antifluorite Li2Se was studied in GGA-PBE, where its static permittivity equals 8.2. Within GGA-PBE, rhombohedral Zn2Cd2MgS5 (space group R3m) is found to have a static permittivity of 9.3. Within GGA-PBE, InScAl2N4 (space group P3m1) (at 6 GPa) is found to have a static permittivity of 10.9. Within LDA, orthorhombic ordered Sn0.5Si0.5O2 (space group Cmmm) (strained +4.5% in shear between [001] and [010]) is found to have a static permittivity of 12.8.